DFT results

Q: What does r2SCAN+rVV10 with HSE06 band edges give for a film of AuSn4(001) on ZrSiO4(100) (remark: this method failed a lab check: a barrier's change between two metals on one substrate)?
A: The n-type Schottky barrier height is 1.90 eV and the p-type Schottky barrier height is 4.59 eV.

Q: What does r2SCAN+rVV10 with HSE06 band edges give for a film of Al(100) on Th3P4(100) (remark: this method failed a lab check: a barrier's change between two metals on one substrate)?
A: The n-type Schottky barrier height is -0.136 eV and the p-type Schottky barrier height is 0.682 eV.

Task: estimate the r2SCAN+rVV10 with HSE06 band edges result for a film of WTe2(001) on cubic PbTiO3(110) (remark: this method failed a lab check: a barrier's change between two metals on one substrate).
Answer: n-type Schottky barrier height 0.947 eV and p-type Schottky barrier height 1.76 eV

Q: What does r2SCAN+rVV10 with HSE06 band edges give for a film of ZrC(100) on CaP(10-10) (remark: this method failed a lab check: a barrier's change between two metals on one substrate)?
A: The n-type Schottky barrier height is 0.663 eV and the p-type Schottky barrier height is 0.364 eV.

Q: What does r2SCAN+rVV10 with HSE06 band edges give for a film of CuAu3(110) on AlInN2(100) [wurtzite (11-20)] (remark: this method failed a lab check: a barrier's change between two metals on one substrate)?
A: The n-type Schottky barrier height is 1.14 eV and the p-type Schottky barrier height is 1.37 eV.

Q: What does r2SCAN+rVV10 with HSE06 band edges give for a film of Cu(111) on rhombohedral InSe(0001) (remark: this method failed a lab check: a barrier's change between two metals on one substrate)?
A: The n-type Schottky barrier height is -0.102 eV and the p-type Schottky barrier height is 1.23 eV.

Task: estimate the r2SCAN with HSE06 band edges result for a EuSi2/ZnTe(110) Schottky contact (remark: this method failed a lab check: a barrier's change between two contacts on one III–V crystal; this method failed a lab check: a barrier's change between two nitrides or other such compounds on Si or Ge).
Answer: n-type Schottky barrier height 0.666 eV and p-type Schottky barrier height 1.29 eV

Task: estimate the r2SCAN+rVV10 with HSE06 band edges result for R3m NiS(11-20) on P-421m BaTe3(100) (remark: this method failed a lab check: a barrier's change between two metals on one substrate).
Answer: n-type Schottky barrier height 0.665 eV and p-type Schottky barrier height 0.718 eV

Task: estimate the r2SCAN+rVV10 with HSE06 band edges result for a film of Ti2GaC(10-10) on AgInSe2(101) (remark: this method failed a lab check: a barrier's change between two metals on one substrate).
Answer: n-type Schottky barrier height -0.172 eV and p-type Schottky barrier height 1.05 eV

Task: estimate the r2SCAN+rVV10 with HSE06 band edges result for Fm-3m Au(111) on I4/mmm Ba4Sb2O(001) (remark: this method failed a lab check: a barrier's change between two metals on one substrate).
Answer: n-type Schottky barrier height 0.422 eV and p-type Schottky barrier height 0.534 eV

Task: estimate the r2SCAN+rVV10 with HSE06 band edges result for Pm-3m ThTe(110) on Fm-3m K2S(110), fit 2 (remark: this method failed a lab check: a barrier's change between two metals on one substrate).
Answer: n-type Schottky barrier height 0.238 eV and p-type Schottky barrier height 3.12 eV

Task: estimate the r2SCAN+rVV10 with HSE06 band edges result for 1L-GaSe on a TiTe2 electrode (remark: this method failed a lab check: a barrier's change between two contacts, against spectra).
Answer: n-type Schottky barrier height 1.55 eV and p-type Schottky barrier height 1.44 eV